First-principles data

| Crystal | Method | Remark | log10 of the high-pressure-limit unimolecular rate constant k∞ in s⁻¹ at 200 °C | log10 of the high-pressure-limit unimolecular rate constant k∞ in s⁻¹ at 300 °C | log10 of the high-pressure-limit unimolecular rate constant k∞ in s⁻¹ at 400 °C |
|---|---|---|---|---|---|
| gas-phase reaction Ta(NtBu)(OtBu)3 → Ta(NtBu)(OH)(OtBu)2 + Me2C=CH2 | transition-state theory on r²SCAN-D4//PBE0-D3(BJ) | not checked against measurements | -9.3 | -5.1 | -2.1 |
| gas-phase reaction InH2(OMe) → InH3 + HCHO | transition-state theory on CCSD(T)//PBE0-D3(BJ) | not checked against measurements | -1.2 | 1.3 | 3.1 |
| the gas-phase reaction InH2(NEt2) → InH3 + EtN=CHMe | transition-state theory on ωB97M-V//PBE0-D3(BJ) | not checked against measurements | -1.0 | 1.5 | 3.3 |
| the gas-phase reaction InMe2(NHiPr) → InHMe2 + HN=CMe2 | transition-state theory on PBE0-D3(BJ) | not checked against measurements | -0.3 | 2.1 | 3.8 |
| gas-phase reaction InCl2(NEt2) → InCl2(NHEt) + C2H4 | transition-state theory on ωB97M(2)//PBE0-D3(BJ) | not checked against measurements; the program warned about an electronic state | -17.6 | -12.1 | -8.3 |
| gas-phase reaction AsH2(OiPr) → AsH + iPrOH | transition-state theory on r²SCAN-D4//PBE0-D3(BJ) | not checked against measurements; the products need a change of spin | -8.4 | -4.6 | -1.9 |
| gas-phase reaction IrHF2 → IrF + HF | transition-state theory on ωB97M(2)//PBE0-D3(BJ) | not checked against measurements; the saddle lies below the separated products; spin-orbit coupling is treated only roughly | -7.0 | -3.0 | -0.1 |
| gas-phase reaction AsH2(OH) → AsH + H2O | transition-state theory on ωB97M-V//PBE0-D3(BJ) | not checked against measurements; the products need a change of spin | -10.8 | -6.5 | -3.5 |
| gas-phase reaction Zr(NMe2)3(OEt) → Zr(NMe2)3(OH) + C2H4 | transition-state theory on r²SCAN-D4//PBE0-D3(BJ) | not checked against measurements | -15.9 | -10.8 | -7.1 |
| gas-phase reaction SeH(iBu) → SeH2 + Me2C=CH2 | transition-state theory on ωB97M-V//PBE0-D3(BJ) | not checked against measurements | -16.3 | -11.0 | -7.2 |
| the gas-phase reaction AsH2(vinyl) → AsH + C2H4 | transition-state theory on CCSD(T)//PBE0-D3(BJ) | not checked against measurements; the products need a change of spin | -5.5 | -2.1 | 0.2 |
| gas-phase reaction GaH2(tBu) → GaH3 + Me2C=CH2 | transition-state theory on CCSD(T)//PBE0-D3(BJ) | not checked against measurements | -3.2 | -0.5 | 1.4 |
| the gas-phase reaction BiH2(OiPr) → BiH3 + Me2CO | transition-state theory on PBE0-D3(BJ) | not checked against measurements | -7.5 | -3.9 | -1.3 |
| gas-phase reaction As(NHMe)3 → AsH(NHMe)2 + HN=CH2 | transition-state theory on PBE0-D3(BJ) | not checked against measurements | -9.7 | -5.7 | -2.9 |
| the gas-phase reaction Mg(vinyl)2 → MgH(vinyl) + C2H2 | transition-state theory on ωB97M-V//PBE0-D3(BJ) | not checked against measurements | -8.5 | -4.7 | -2.1 |
| gas-phase reaction Ge(NMe2)2 → GeH(NMe2) + MeN=CH2 | transition-state theory on PBE0-D3(BJ) | not checked against measurements | -3.3 | -0.3 | 1.8 |
| the gas-phase reaction WHF5 → WF4 + HF | transition-state theory on CCSD(T)//PBE0-D3(BJ) | not checked against measurements | -1.8 | 1.0 | 2.9 |
| gas-phase reaction SiH3(OEt) → SiH2 + EtOH | transition-state theory on CCSD(T)//PBE0-D3(BJ) | not checked against measurements | -22.0 | -15.8 | -11.4 |
| gas-phase reaction Lu(OiPr)3 → Lu(OH)(OiPr)2 + propene | transition-state theory on r²SCAN-D4//PBE0-D3(BJ) | not checked against measurements | -16.2 | -11.2 | -7.6 |
| the gas-phase reaction AlH2(NEtMe) → AlH + HNEtMe | transition-state theory on ωB97M(2)//PBE0-D3(BJ) | not checked against measurements; the program warned about an electronic state | -18.7 | -13.2 | -9.3 |
| gas-phase reaction InCl2(NMe2) → InHCl2 + MeN=CH2 | transition-state theory on CCSD(T)//PBE0-D3(BJ) | not checked against measurements | -5.1 | -1.8 | 0.5 |
| the gas-phase reaction InH2(OEt) → InH + EtOH | transition-state theory on PBE0-D3(BJ) | not checked against measurements | -5.8 | -2.5 | -0.2 |
| the gas-phase reaction TaCl4(NEtMe) → TaCl4(NHMe) + C2H4 | transition-state theory on r²SCAN-D4//PBE0-D3(BJ) | not checked against measurements | -14.8 | -9.8 | -6.2 |
| gas-phase reaction SiH3(NHEt) → SiH4 + HN=CHMe | transition-state theory on ωB97M(2)//PBE0-D3(BJ) | not checked against measurements | -23.2 | -16.9 | -12.5 |
| gas-phase reaction Si2H6 → SiH2 + SiH4 | transition-state theory on PBE0-D3(BJ)//ωB97M-V | not checked against measurements; the saddle lies below the separated products | -10.0 | -5.3 | -2.0 |
| the gas-phase reaction SiHMe(OEt)2 → SiH2Me(OEt) + MeCHO | transition-state theory on r²SCAN-D4//PBE0-D3(BJ) | not checked against measurements | -16.1 | -11.0 | -7.4 |
| the gas-phase reaction Zr(NEtMe)4 → ZrH(NEtMe)3 + MeN=CHMe | transition-state theory on ωB97M(2)//PBE0-D3(BJ) | not checked against measurements; the saddle lies below the separated products | -4.6 | -1.6 | 0.6 |
| the gas-phase reaction AsH2(OSiMe3) → AsH + SiMe3(OH) | transition-state theory on CCSD(T)//PBE0-D3(BJ) | not checked against measurements; the products need a change of spin | -10.6 | -6.4 | -3.4 |
| gas-phase reaction SiMe3(iBu) → SiHMe3 + Me2C=CH2 | transition-state theory on PBE0-D3(BJ) | not checked against measurements | -23.8 | -17.4 | -12.8 |
| gas-phase reaction BMe2(nPr) → BHMe2 + propene | transition-state theory on r²SCAN-D4//ωB97M-V | not checked against measurements; the saddle lies below the separated products | -1.7 | 0.8 | 2.5 |
| gas-phase reaction Ge(vinyl)Cl3 → GeHCl3 + C2H2 | transition-state theory on r²SCAN-D4//PBE0-D3(BJ) | not checked against measurements | -29.9 | -22.3 | -17.0 |
| the gas-phase reaction GaMe2(NHEt) → GaMe2(NH2) + C2H4 | transition-state theory on PBE0-D3(BJ) | not checked against measurements; a lower saddle may have been missed | -17.6 | -12.1 | -8.3 |